Calculated properties

compound  case  theory  atomic-sphere magnetic moment of the SiCl group at t = 126.7 fs [Bohr magnetons]  atomic-sphere magnetic moment of the SiCl group at t = 161.9 fs [Bohr magnetons]  atomic-sphere magnetic moment of the SiCl group at t = 205.9 fs [Bohr magnetons]
Si₀.₅Ge₀.₅(100)-2×1:H (one per dimer atom) after H→Cl exchange at 3.3 per nm²  recoil ejection of SiCl from the surface, single trajectory, recoil energy 8.046 eV, whole SiCl group kicked along the outward surface normal, 3 Si–Ge bonds to the surface, group's Si atom 1.93 Å below the topmost atom, 1.22 nm² cell, 0 K  r2SCAN molecular dynamics  0.19  0.21  0.28